SCAN gives neutral Sb on the P site in In₂PSb (space group R3m, no. 160) (calculated in a cell of 28 atoms) a density of states within about 0.4 eV of the Fermi level of 0.034 states/eV per atom.
rVV10 gives O substituting for C (site 2 of 2) in C (space group R-3m) (1 in 64) a lattice constant a of 2.470 Å, a lattice constant c of 20.55 Å, a mean distance from the doped site to its 3 nearest neighbours of 1.501 Å and a change in volume per atom of -0.371 %.
r2SCAN meta-GGA predicts that Sr₃Hf₂TaO₉ (space group P4/mmm, no. 123) has a lattice constant a of 4.080 Å and a lattice constant c of 12.27 Å.
r2SCAN meta-GGA predicts that TiGeSi2O8 (space group C2) has a hole mass (harmonic mean over directions) of 2.582 m_e and a highest zone-centre vibration of the computed cell of 1120 cm⁻¹.
r2SCAN meta-GGA predicts that HgSbAsO₆ (space group P312, no. 149) has a hole mass (harmonic mean over directions) of 0.956 m_e and an energy of mixing from HgAs2O6 and HgSb2O6 in the P-31m structure of 15.47 meV/atom.
LAK predicts that the (100) surface of GeSiO₄ (space group P2₁, no. 4) (4.3 Å thin film) has a surface energy of 0.6 J/m2.
r2SCAN+D3(BJ)-ATM gives PtSeTe (space group P3m1) a density of states within about 0.2 eV of the Fermi level of 0.276 states/eV per atom.
HSE03 gives a nanosheet of ZrSnS₂TeSe (remark: doubtful: the step to a band edge, which was taken from another method's bands, may not hold here) a calculated band gap of 0.0 eV.
DFT-LDA gives a nanosheet of ScSbSe₂Te (space group R3m, no. 160) (1-layer) (remark: doubtful) an ionization potential of 4.9 eV.
DFT-LDA predicts that the (010) surface of Si₂N₂O (disilicon dinitride oxide) (space group Cmc2₁, no. 36) (5.5 Å thin film) has an ionization potential of 6.6 eV.
SevenNet-l3i5 (machine-learned potential) gives KNaLa2Sn4O12 (space group Pmm2) (remark: doubtful: the cell and its end members may not have kept one structure) an energy of mixing from KLaSn2O6 and NaLaSn2O6 in the Amm2 structure of -19.28 meV/atom.
DFT (PBE) predicts that a neutral H interstitial in wurtzite InN (space group P63mc) (36-atom cell, N-rich) has a formation energy of 0.6 eV.
DFT (PBEsol) gives the (112̄0) surface of RbSmS₂ (space group R3̄m, no. 166) (6.2 Å thin film) a work function of 3.7 eV.
PW91 gives BaSbBr (space group Fdd2, no. 43) a lowest optical phonon at the zone centre (negative if imaginary) of 29.36 cm⁻¹.
r2SCAN+D3(BJ) gives a nanosheet of Mo₂S₃Se (space group Pm, no. 6) (2-layer stack) a cleavage energy of 0.5 J/m2.
PBE+D3(BJ) predicts that TaWS₂Se₂ (space group Cm, no. 8) has a formation energy of -0.9 eV/atom.
DFT (PBEsol) gives Ti replacing Al in Li₂GaAlO₄ (space group C222₁, no. 20) (Ti doping level: 12.5%) a calculated widest gap near the Fermi level of 3.846 eV and a calculated gap between filled and empty levels of 0.000 eV.
revPBE+D3(BJ) predicts that a nanosheet of In₂SeS (space group P3m1, no. 156) (3-layer stack) (remark: doubtful) has an ionization potential of 5.7 eV.
SevenNet-l3i5 (machine-learned potential) gives B replacing C in beta-carborundum (on 1 of 16 sublattice sites) a substitution energy of 1.6 eV.
DFT (PBEsol) predicts that a film with its surfaces parallel to the (112̄0) planes of MgZnO₂ (~8 Å thick ({110} of the parent cubic lattice), outermost Mg replaced by Ni) has a mean distance to the nearest neighbour of 2.015 Å, a height between the outermost atoms of 5.869 Å and a distance from a replaced site to the nearest atom of the rest of the film of 1.976 Å.
HSE06@PBE gives a film with its surfaces parallel to the (100) planes of Ga₂O₃ (gallium sesquioxide) (slab thickness of about 12 Å) an electron affinity of 4.4 eV.
DFT (PBE) gives HfTiO₄ (hafnium titanate) (space group P2₁/m, no. 11) a shortest distance between two atoms of 1.757 Å.
DFT (PBE) gives the (010) surface of titanium(IV) oxide-II (11.2 Å thin film) an electron affinity of 4.5 eV. In experiments on TiO2 (rutile, P42/mnm), the electron affinity is 3.9 eV (approximate).
SevenNet-l3i5 (machine-learned potential) gives the (10-10) surface of Fe2P-type Pt2Ge (space group P-62m) (11.9 Å film) a surface energy of 1.0 J/m2.